| compound | system | method | remark | result |
|---|---|---|---|---|
| amorphous SiO2 with 4.1 OH per nm² | reaction OH* + nPrCOOH → C4H7O2* + H2O (nPrCOOH = butanoic acid), 1.45 nm² cell | ωB97M-V//r2SCAN+rVV10 | r2SCAN+rVV10 missed its lab check on barriers; one patch of a glass that a learned potential made; the slab has a lower form | transition-state energy relative to the adsorbed state 1.17 eV; transition-state energy relative to the separated reactants -0.14 eV |
| H-covered Si(001)-2×1 | reaction SiHSiH3(g) + H* → SiH2(SiH3)* (insertion in a surface bond) at a surface Si atom, 2.36 nm² cell | r2SCAN+rVV10 | not checked against measurements; no saddle was found | activation barrier from the start of the path 0.00 eV |